Calculated properties

## gas-phase reaction Al(iPr)3 + H2O → Al(iPr)2(OH) + C3H8
transition-state theory on ωB97M-V//PBE0-D3(BJ) results
remark: not checked against measurements; the reactants first form a complex; the barrier from the reactants' complex may be much higher
log10(k_obs/s⁻¹) under pseudo-first-order conditions, 100 Pa co-reactant, 200 °C: 3.5
log10(k_obs/s⁻¹) under pseudo-first-order conditions, 100 Pa co-reactant, 300 °C: 3.2
log10(k_obs/s⁻¹) under pseudo-first-order conditions, 100 Pa co-reactant, 400 °C: 3.0

## dissociation step *CH₂CH → *CH₂ + *CH on the (100) facet of TiN terminated by both N and Ti
RPBE//rev-vdW-DF2 results
transition-state energy relative to the adsorbed reactant: 2.52 eV

## amorphous organosilicate dielectric (SiCOH) averaging 0.33 methyl groups per silicon atom (simulated as Si₃₀C₁₀O₅₅H₃₀), reaction Si-CH3 + NH3 → Si-NH2 + CH4 of one molecule with one Si-CH3 bond, one site picked for a low-lying TS, d(Si–C) = 1.83 Å, attacked Si bound to 3 O + 1 C, leaving C to 3 H + 1 Si, ∠Si–C–X = 110°, 111°, 112°
PBE0-D3(BJ) on r2SCAN+rVV10 geometries results
remark: the glass is a bond-switching model
computed gamma-point energy gap of the simulation cell before exposure to the molecule: 8.00 eV
computed band gap Eg of the simulation cell (Γ point, pre-reactive complex): 7.13 eV
computed band gap Eg at Γ for the transition structure: 5.83 eV
computed cell bandgap at the Γ point after the reaction: 6.77 eV

## splitting of chemisorbed CH₂CHCH₂ into adsorbed CH₂CCH₂ and a hydrogen adatom on Si-terminated NiSi₂(111)
optB88-vdW//rev-vdW-DF2 results
remark: the same calculation in rev-vdW-DF2 missed its lab check
transition-state energy relative to the adsorbed reactant: 1.40 eV